With r2SCAN, we obtain for Ti2ZrNi (space group P4/mmm) a basal-plane ρe-ph at 300 K of 60.30 micro-ohm cm, a phonon-limited resistivity along the c axis at 300 K of 81.03 micro-ohm cm, an e-ph coupling constant of 0.884 and an electronic mean free path at T = 300 K of 2.145 nm.
With r2SCAN, we obtain for CaPdZnGe (space group R3m) a basal-plane ρe-ph at 300 K of 31.43 micro-ohm cm, a phonon-limited resistivity along the c axis at 300 K of 59.03 micro-ohm cm, an e-ph coupling constant of 0.734 and an electronic mean free path at T = 300 K of 4.276 nm.
Calculations on Ca2AgZn3 (space group R-3m, no. 166) with r2SCAN yield a basal-plane ρe-ph at 300 K of 13.74 micro-ohm cm, a phonon-limited resistivity along the c axis at 300 K of 16.86 micro-ohm cm, an e-ph coupling constant of 0.403 and an electronic mean free path at T = 300 K of 8.946 nm.
With r2SCAN, we obtain for Ba3Si5 (space group P-62m, no. 189) (lattice fixed to that of Sr3Si5) (remark: doubtful) a basal-plane ρe-ph at 300 K of 116.7 micro-ohm cm, a phonon-limited resistivity along the c axis at 300 K of 187.2 micro-ohm cm, an e-ph coupling constant of 0.540 and an electronic mean free path at T = 300 K of 3.574 nm.
With r2SCAN, we obtain for LaGa6Zn (space group P4/mmm, no. 123) a basal-plane ρe-ph at 300 K of 12.30 micro-ohm cm, a phonon-limited resistivity along the c axis at 300 K of 57.92 micro-ohm cm, an e-ph coupling constant of 0.494 and an electronic mean free path at T = 300 K of 8.701 nm.
Calculations on Y3AsS2 (space group P-3m1, no. 164) with r2SCAN yield a basal-plane ρe-ph at 300 K of 26.21 micro-ohm cm, a phonon-limited resistivity along the c axis at 300 K of 26.55 micro-ohm cm, an e-ph coupling constant of 0.467 and an electronic mean free path at T = 300 K of 6.337 nm.
Calculations on Sc2AsSe (space group R-3m, no. 166) (lattice fixed to that of Sc2AsS) with r2SCAN yield a basal-plane ρe-ph at 300 K of 14.71 micro-ohm cm, a phonon-limited resistivity along the c axis at 300 K of 16.38 micro-ohm cm, an e-ph coupling constant of 0.269 and an electronic mean free path at T = 300 K of 9.430 nm.
With r2SCAN, we obtain for CaHfNbIr2 (space group I-4m2, no. 119) (lattice fixed to that of CaTiNbIr2) a basal-plane ρe-ph at 300 K of 23.64 micro-ohm cm, a phonon-limited resistivity along the c axis at 300 K of 22.16 micro-ohm cm, an e-ph coupling constant of 0.245 and an electronic mean free path at T = 300 K of 8.369 nm.
Calculations on Mo2BGa (space group P63/mmc, no. 194) with r2SCAN yield a basal-plane ρe-ph at 300 K of 17.71 micro-ohm cm, a phonon-limited resistivity along the c axis at 300 K of 30.22 micro-ohm cm, an e-ph coupling constant of 0.320 and an electronic mean free path at T = 300 K of 7.520 nm.
With r2SCAN, we obtain for ZnScZr2 (space group P4mm, no. 99) a basal-plane ρe-ph at 300 K of 108.3 micro-ohm cm, a phonon-limited resistivity along the c axis at 300 K of 232.9 micro-ohm cm, an e-ph coupling constant of 0.903 and an electronic mean free path at T = 300 K of 1.933 nm.
With r2SCAN, we obtain for NiRu2 (space group P-3m1, no. 164) (lattice fixed to that of NiCu2) a basal-plane ρe-ph at 300 K of 9.073 micro-ohm cm, a phonon-limited resistivity along the c axis at 300 K of 12.50 micro-ohm cm, an e-ph coupling constant of 0.644 and an electronic mean free path at T = 300 K of 4.654 nm.
With r2SCAN, we obtain for HfNb2Ti3N6 (space group P312) (on the lattice of HfNb2Mo3N6) a basal-plane ρe-ph at 300 K of 29.85 micro-ohm cm, a phonon-limited resistivity along the c axis at 300 K of 76.14 micro-ohm cm, an e-ph coupling constant of 0.650 and an electronic mean free path at T = 300 K of 2.942 nm.
Calculations on CoCuSn2 (space group P-3m1, no. 164) with r2SCAN yield a basal-plane ρe-ph at 300 K of 9.432 micro-ohm cm, a phonon-limited resistivity along the c axis at 300 K of 27.78 micro-ohm cm, an e-ph coupling constant of 0.373 and an electronic mean free path at T = 300 K of 8.169 nm.
With r2SCAN, we obtain for ScZn3 (space group P63/mmc, no. 194) (lattice fixed to that of TiZn3) a basal-plane ρe-ph at 300 K of 16.99 micro-ohm cm, a phonon-limited resistivity along the c axis at 300 K of 16.19 micro-ohm cm, an e-ph coupling constant of 0.328 and an electronic mean free path at T = 300 K of 7.975 nm.
With PBEsol, we obtain for Ca3Cd2 (space group P-3m1, no. 164) (lattice fixed to that of Ca3Ag2) a basal-plane ρe-ph at 300 K of 38.48 micro-ohm cm, a phonon-limited resistivity along the c axis at 300 K of 23.64 micro-ohm cm, an e-ph coupling constant of 0.165 and an electronic mean free path at T = 300 K of 10.96 nm.
Calculations on RhCuAl4 (space group P3m1, no. 156) with r2SCAN yield a basal-plane ρe-ph at 300 K of 7.624 micro-ohm cm, a phonon-limited resistivity along the c axis at 300 K of 6.806 micro-ohm cm, an e-ph coupling constant of 0.321 and an electronic mean free path at T = 300 K of 15.12 nm.